Computed values

We ran DFT-r2SCAN on Li at the Σ3 (111)[1-10] symmetric tilt grain boundary in fcc Cu (substituting for Cu on the boundary plane, one solute atom per 0.66 nm²) (remark: this method missed its lab check) and found that its segregation energy ΔE_seg from a bulk Cu substitutional site (negative if bound) is -0.01 eV.